DFT results

| formula | symmetry | system | method | calculated band gap [eV] |
|---|---|---|---|---|
| tetragonal ordered Hg0.2Zn0.8Te | #119 | (100) slab, 4.4 Å film | DFT-PBEsol | 1.8 |
| monoclinic AlGa3N2As2 | #8 | (010) slab, 8.9 Å film | hybrid DFT (HSE06) | 0.9 |